Computed values

Crystal & Symmetry & Functional & Remark & Enthalpy of mixing ΔH_mix from the C2/m end members NbTi₃O₈ and NbTa₃O₈ [meV/atom] \\
\hline
monoclinic NbTaTi₂O₈ & No. 12 & MACE-MPA-0 (machine-learned potential) & doubtful: the cell and its end members may not have kept one structure & -23.93 \\